DFT results

1. pristine iridium (111) substrate, surface Ir atom (bonded to 9 Ir, and to Cl and W of the adsorbate; 0.1 Å above the adsorbate-free surface's top heavy atom) beside intact adsorbed WOCl4, adsorbed at a surface density of 0.98 × 10¹⁴ per cm²: r2SCAN on r2SCAN+rVV10 geometries (remark: partly dissociated, with a bond stretched by over 18%; at best metastable, as a reacted form is lower) Bader atomic charge q(Ir) in the electronic ground state -0.01 e, Bader charge of Ir with the core hole (hole charge included) -0.15 e
2. aqueous Ga-As scission with HF as the etching species (Ga(OH)₂(H₂O)-AsH₂ cluster for GaAs), 4 extra explicit H2O, [etchant] = 1 M, incoming ligand coordinates to the metal first: ωB97M-V/C-PCM//B3LYP-D4 (remark: this method missed its lab check; in ωB97M-V/SMD it lies below a neighboring minimum, so is no barrier from that side; includes the metal's uptake of water; the metal may hold too few waters) free energy of the third transition state (Ga-As bond breaking) with respect to the isolated reactants at 25 °C -2.3 kJ mol⁻¹
3. amorphous In-Ga oxide (In:Ga = 3:1), O vacancy holding one H (charge +1): r²SCAN (remark: not checked against measurements; a learned potential made the glass; with the core hole its sign may differ; some sites aren't minima in HSE06; some sites include a lasting rearrangement of the glass) spread (1σ) of the initial-state O 1s BE shift among 24 sites, each the average over O atoms within 4 Å of the defect, relative to the same atoms in the defect-free structure 0.07 eV
4. excess Be atom in non-crystalline TaC, relaxed from the largest voids, site-averaged: r²SCAN (remark: a learned potential made the glass) local magnetic moment of Be at the transition state of the lowest-barrier jump 0 μ_B, dNN(Be) at the saddle point of the lowest-barrier hop 1.74 Å
5. romarchite (tin(II) oxide), N on the O site complexed with the O vacancy, charge state -1: r²SCAN (remark: such values missed their lab check) O 1s core-electron binding energy shift ΔCEBE referenced to defect-free bulk (initial-state model, mean of 2 atoms at a distance of 4.9 Å from the defect centre) -0.25 eV
6. MgAl2O4 spinel (Fd-3m), Pd on Mg's site: r²SCAN r_min(Pd–O), charge state q = +3 1.91 Å, displacement of Pd from the lattice site in charge state +3 0.09 Å, r_min(Pd–O), charge state q = +1 2.00 Å, displacement of Pd from the lattice site in charge state +1 0.00 Å, r_min(Pd–O), charge state q = 0 2.06 Å, displacement of Pd from the lattice site in charge state 0 0.09 Å
7. reaction ScCp2Cl* + Si* → ScCp2* + SiCl* on Sc/Si-terminated ScSi(010) (axes c < a < b): harmonic transition-state theory on rev-vdW-DF2 (remark: this method missed its lab check on barriers; no saddle, and the path may rise further) 200 °C forward rate constant per site at unit coverages, log10(k/s⁻¹) -13.5, 300 °C forward rate constant per site at unit coverages, log10(k/s⁻¹) -8.9, 400 °C forward rate constant per site at unit coverages, log10(k/s⁻¹) -5.7
8. Ge(100)-(2×1), with one SH and one H on each dimer, and every SH on the same side of the row, band of the torsion of SH bonded to Ge (one mode per cell), 1.3 nm² cell: r2SCAN+rVV10 (remark: not checked against measurements) integrated IR absorption intensity per cell, polarised along the surface normal 0.3 km/mol
9. pristine (111) facet of Al, ordered monolayer of the carboxylic acid C19H38O2 (R-COOH → RCOO* + ½ H2, R = octadecyl), molecular coverage 4.15 nm⁻², 2 per periodic cell: optB88-vdW on rev-vdW-DF2 geometries (remark: this kind of calculation missed its lab check; such changes were mostly too negative; noisy by about 0.05 eV; a thicker slab binds a little more weakly) work function shift relative to the uncoated surface -1.53 eV
10. the second intermediate in the aqueous cleavage of the Si-N bond of SiF2-NH in the ring SiF2NH(SiH2NH) (a cluster model of silicon nitride) by H3PO4, 3 further explicit waters, etchant at 1 mol/L, associative path; at this point: adduct: ωB97M-V/SMD//B3LYP-D4 Si–N(leaving group) Wiberg bond index 0.37, IAO net charge q(Si) of the central atom 1.91 e, intrinsic atomic orbital (IAO) charge of the departing nitrogen -0.96 e, bond order (Wiberg) of the new Si–O linkage 0.71
11. bare W(110), Ru atom (bonded to 5 C, and to 2 W of the surface) of intact adsorbed tricarbonyl(1,3-cyclohexadiene)ruthenium, coverage 0.88 per nm²: RPBE ΔSCF on r2SCAN+rVV10 geometries (remark: its lab check passed, but had no case like this; partly dissociated, with a bond stretched by over 18%; its calibration, in a metal, may not carry over; less sure for a transition metal in a compound) Ru 3d5/2 core-level binding energy (CLBE, Fermi-level reference, aligned to one measured peak) 280.19 eV
12. Al(N(CH₃)₂)2(EtCp)* → Al(N(CH₃)₂)2* + (EtCp)* step on Al-terminated RuAl(100): optB88-vdW//rev-vdW-DF2 (remark: the same calculation in rev-vdW-DF2 missed its lab check; an adsorbate's ring lies on the surface, and has nearly left its metal) activation energy from the adsorbed reactant 0.55 eV
13. interfacial Zn in the Rh(111)/SiO₂(0001) coincidence interface (crystalline SiO₂, α-quartz structure, O-terminated), substituting on the most compressed Rh site, one solute atom per 0.81 nm², matched at 13:4 surface cells, rotated by 13.9°, SiO₂ strained by -1.5% and -1.5%: r²SCAN (remark: not checked against measurements; an idealized interface, with no sites tried inside the SiO2) solute binding energy relative to a substitutional site in bulk Rh, negative if bound -0.47 eV
14. a free-standing (010) film of 8 cation layers cut from polar orthorhombic (Pca21) Hf0.5Zr0.5O2, polar axis c, Hf and Zr in alternate planes, with 2 H2O taken up on each face per 27 Å² cell: LDA on r2SCAN+rVV10 geometries (remark: not checked against measurements) relative energy ΔE taking the bulk m-phase (P21/c) and isolated H₂O at 0 K as zero -55.2 meV per cation
15. Si(100)-(2×1):Cl with one Cl on each dimer atom, etch step (*Si)2(*SiCl)SiCl + H(g) → (*Si)(*SiCl)SiHCl + *Si• (H• breaking the Si-Si back bond), cell area 1.18 nm²: r2SCAN+rVV10 (remark: the saddle may be that of another motion) zero-point correction to the activation barrier from the adsorbed state 0.01 eV, zero-point energy correction to the transition-state energy, relative to the separated reactants 0.03 eV
16. cobalt disilicide (CoSi₂) (No. 225), Be on the Co site: r²SCAN Bader charge on Be 1.42 e, Be magnetic moment 0 μ_B, relaxation volume -0.6 Å3, minimum Be-Si distance 2.32 Å